crystal; system; method; remark; activation barrier from the adsorbed reactant [eV]
reaction Ru(cyclo[C(CHCH3)CHCHCHCH])(dmpd)* → Ru(dmpd)* + cyclo[C(CHCH3)CHCHCHCH]* on Ru(0001); dmpd: 2,4-dimethylpentadienyl; rev-vdW-DF2; "this method missed its lab check; an adsorbate's ring lies on the surface, and has nearly left its metal"; 0.66